Computed values

a free-standing (010) film of 6 cation layers cut from polar orthorhombic (Pca21) ZrO2, polar axis c, with 2 HCl taken up on each face per 27 Å² cell / HSE06 on r²SCAN+rVV10 geometries (remark: not checked against measurements; sensitive to the arrangement of H) / vacuum-level difference ΔE_vac between the two sides (absolute value) 0.00 eV / ionisation potential shift relative to the clean slab (measured from the bulk valence band maximum, averaged over the two faces) 1.12 eV
slab model of the tetragonal HfO2 (001) surface (P42/nmc, free-standing, 6 cation layers), hkl in the 3.6 × 3.6 × 5.2 Å cell setting, 1 H2O/25 Å² adsorbed on each face / LDA on r²SCAN+rVV10 geometries (remark: not checked against measurements; the film left that phase as it relaxed, and what it became depends on the search; sensitive to the arrangement of H) / vacuum-level difference ΔE_vac between the two sides (absolute value) 0.00 eV
unsupported (110) nanosheet comprising 8 cationic layers of m-Hf0.5Zr0.5O2 (P21/c), cations ordered in alternating Hf and Zr planes, 1 H2O per surface, in-plane cell area 38 Å² / PBEsol on r²SCAN+rVV10 geometries (remark: not checked against measurements; sensitive to the arrangement of H) / vacuum-level difference ΔE_vac between the two sides (absolute value) 0.09 eV